{"compound": "dissociation of adsorbed AlH2(CH3) into adsorbed AlH(CH3) and H on the Al/Sc-terminated Al3Sc(111) surface", "method": "rev-vdW-DF2", "Al-H distance in the transition state (breaking bond) [Å]": 2.14, "magnitude of the transition state's imaginary frequency (rigid slab) [cm-1]": 63, "net Bader charge on the adsorbate in the transition state [e]": -0.98, "zero-point correction to the forward barrier [eV]": -0.03}
{"compound": "the reaction AlH2(Me-amd)* → AlH(Me-amd)* + H* on Ir(111)", "system": "Me-amd: N,N'-dimethylacetamidinate", "method": "rev-vdW-DF2", "Al-H distance in the transition state (breaking bond) [Å]": 2.75, "magnitude of the transition state's imaginary frequency (rigid slab) [cm-1]": 288, "net Bader charge on the adsorbate in the transition state [e]": 1.16, "zero-point correction to the forward barrier [eV]": -0.06}
{"compound": "the reaction AlHF* → AlF* + H* on Al/Co-terminated CoAl(110)", "method": "rev-vdW-DF2", "Al-H distance in the transition state (breaking bond) [Å]": 2.24, "magnitude of the transition state's imaginary frequency (rigid slab) [cm-1]": 310, "net Bader charge on the adsorbate in the transition state [e]": 0.57}
{"compound": "the reaction AlH(CH3)F* → Al(CH3)F* + H* on Al/Rh-terminated RhAl(110)", "method": "rev-vdW-DF2", "Al-H distance in the transition state (breaking bond) [Å]": 2.68, "magnitude of the transition state's imaginary frequency (rigid slab) [cm-1]": 278, "net Bader charge on the adsorbate in the transition state [e]": 0.12, "zero-point correction to the forward barrier [eV]": -0.05}
{"compound": "elementary step AlH3Br* + * → AlH2Br* + H* on W(110)", "method": "rev-vdW-DF2", "Al-H distance in the transition state (breaking bond) [Å]": 1.93, "magnitude of the transition state's imaginary frequency (rigid slab) [cm-1]": 280, "net Bader charge on the adsorbate in the transition state [e]": -0.43, "zero-point correction to the forward barrier [eV]": -0.05}
{"compound": "AlH(CH3)2Cl_ads → Al(CH3)2Cl_ads + H_ads on aluminum-terminated Al3Ta(110)", "method": "rev-vdW-DF2", "Al-H distance in the transition state (breaking bond) [Å]": 2.83, "magnitude of the transition state's imaginary frequency (rigid slab) [cm-1]": 388, "zero-point correction to the forward barrier [eV]": -0.02}
{"compound": "dissociation of adsorbed AlH2Cl into adsorbed AlHCl and H on the Al/Ir-terminated IrAl(110) surface", "method": "rev-vdW-DF2", "Al-H distance in the transition state (breaking bond) [Å]": 2.73, "magnitude of the transition state's imaginary frequency (rigid slab) [cm-1]": 409, "net Bader charge on the adsorbate in the transition state [e]": 0.92, "zero-point correction to the forward barrier [eV]": -0.07}
{"compound": "elementary step AlHCl* + * → AlCl* + H* on Ru(0001)", "method": "rev-vdW-DF2", "Al-H distance in the transition state (breaking bond) [Å]": 2.42, "magnitude of the transition state's imaginary frequency (rigid slab) [cm-1]": 431, "net Bader charge on the adsorbate in the transition state [e]": 0.78}
{"compound": "AlHF_ads → AlF_ads + H_ads on aluminum-terminated RuAl(100)", "method": "rev-vdW-DF2", "Al-H distance in the transition state (breaking bond) [Å]": 3.49, "magnitude of the transition state's imaginary frequency (rigid slab) [cm-1]": 54, "net Bader charge on the adsorbate in the transition state [e]": -1.21, "zero-point correction to the forward barrier [eV]": -0.04}
{"compound": "elementary step AlHF2* + * → AlF2* + H* on Mo(110)", "method": "rev-vdW-DF2", "Al-H distance in the transition state (breaking bond) [Å]": 2.37, "magnitude of the transition state's imaginary frequency (rigid slab) [cm-1]": 266, "net Bader charge on the adsorbate in the transition state [e]": -0.52, "zero-point correction to the forward barrier [eV]": -0.03}
{"compound": "Ti(CH3)Cl2* + AlH3Cl* -> TiH(CH3)Cl2* + AlH2Cl* on Al-terminated Al3Ti (110)", "method": "rev-vdW-DF2", "Al-H distance in the transition state (breaking bond) [Å]": 2.24, "Ti-H distance in the transition state (forming bond) [Å]": 3.14, "magnitude of the transition state's imaginary frequency (rigid slab) [cm-1]": 306, "net Bader charge on the adsorbate in the transition state [e]": -2.83, "zero-point correction to the forward barrier [eV]": -0.05}
{"compound": "dissociation of adsorbed AlHI into adsorbed AlI and H on the Al/Ni-terminated NiAl(110) surface", "method": "rev-vdW-DF2", "Al-H distance in the transition state (breaking bond) [Å]": 2.42, "magnitude of the transition state's imaginary frequency (rigid slab) [cm-1]": 325, "net Bader charge on the adsorbate in the transition state [e]": 0.36, "zero-point correction to the forward barrier [eV]": -0.05}